{"compound": "reaction Al(CH3)* → Al* + CH3* on Al-terminated Al3Ta(110)", "method": "RPBE//rev-vdW-DF2", "remark": "this method puts whole depositions too far uphill", "ΔE_rxn (species adsorbed separately) [eV]": -0.04}
{"compound": "clean Si-Co-Si trilayer-terminated CoSi2(111)", "system": "Cl atom (bonded to B, and to Si of the surface; one of 3 alike) of intact adsorbed BCl3, coverage 0.91 × 10¹⁴ cm⁻²", "method": "r2SCAN ΔSCF on r2SCAN+rVV10 geometries", "remark": "its lab check passed, but had no case like this; at best metastable, as a reacted form is lower", "Cl 2p3/2 BE (vs. E_F, one-point calibration to experiment) [eV]": 199.37}